We ran TASK on orthorhombic ordered Sc0.875Al0.125N (#47) and found that its computed widest gap near the Fermi level is 0.898 eV and its computed gap between filled and empty levels is 0.898 eV. We ran r2SCAN on a substitutional Hf impurity at the Ti site (Hf_Ti) in AlCr2Ti2C3 MAX phase (Hf doping level: 25%) and found that its density of states within about 0.4 eV of the Fermi level is 0.380 states/eV per atom, its spin polarisation near the Fermi level is 33.98 %, its net spin moment of the cell is 7.537 μB and its largest spin moment on one atom is 2.083 μB. When the (100) surface of PdAg2 (Pnma) (11.5 Å film) is calculated with rev-vdW-DF2, the density of states within about 0.2 eV of the Fermi level is 0.315 states/eV per atom. When a neutral In vacancy (site 3 of 3) in In5AlAs6 (P-1) (36-atom cell, from the pure elements) is calculated with HSE06 (remark: doubtful: it includes the strain energy of another functional's geometry), the formation energy is 1.1 eV. We ran LDA on hexagonal GaCuZr (#187) and found that its density of states within about 0.2 eV of the Fermi level is 0.350 states/eV per atom. We ran HSE06 on the (10-11) face of trigonal BiFr2F6 (#164) (film thickness 7.6 Å) (remark: doubtful: the average over energy may be far from the value at the Fermi level itself, and can even change the other way) and found that its density of states within about 0.2 eV of the Fermi level is 0.544 states/eV per atom. We ran PBEsol+SOC on a neutral N interstitial in AlB3N4 (P-43m) (32-atom cell) and found that its net spin moment of the cell is 0.972 μB, its largest spin moment on one atom is 0.313 μB and its largest orbital moment on one atom, in size is 0.000 μB. We ran HISS+SOC on the (010) face of orthorhombic CuGe2As3 (#44) (film thickness 11.8 Å) (remark: doubtful: it includes the strain energy of another functional's geometry) and found that its surface energy is 0.9 J/m².